Formula  Symmetry  Functional  Result  observed
rubidium dibromoiodide  C2/m  r2SCAN+rVV10  density 4.03 g/cm³; energy above competing phases 49 meV/atom; cohesive energy 2.35 eV/atom  RbIBr2 (phase not stated): density 3.84 g/cm³
Lu(BF4)F2  P21/m  r2SCAN  static permittivity 4.5  -
Br2O  Pna21  r2SCAN+D4  volume 24.2 Å³ per atom  -
gallium monoxide  P6₃/mmc  r2SCAN+rVV10 with independent particles and HSE06's gap, at 589 nm  birefringence at 589 nm, if that lies below the direct gap 0.134; refractive index at 589 nm, if that lies below the direct gap 2.32  -